DFT results

At the r2SCAN level, Ba4Ir3O10 in P21/c shows a log moment slope with log volume of 0.20 and a hydrostatic bulk modulus of 110 GPa.